DFT results

r2SCAN ΔSCF on r2SCAN+rVV10 geometries run on pristine am-HfO2 surface, surface Hf atom (bonded to 5 O, and to S of the adsorbate; 1.7 Å below the adsorbate-free surface's top heavy atom) beside reacted H2S (split into SH (on Hf) and H (on O)), surface coverage 0.84 nm⁻² (remark: its lab check passed, but had no case like this; one small patch, and a learned potential made the glass; its calibration, in a metal, may not carry over; other products may be lower; less sure for a transition metal in a compound) finished: core-level Hf 4f7/2 binding energy (from the vacuum level of the adsorbate-free surface, calibrated to one measured line) = 21.78 eV